First-principles data

DFT-PBE run on InNiLi₂ in P-43m finished: largest spin moment on one atom = 0.000 μB
DFT-PBEsol run on EuZrO2S in P4/mmm (remark: doubtful) finished: density of states within about 0.2 eV of the Fermi level = 0.316 states/eV per atom, spin polarisation near the Fermi level = 79.47 %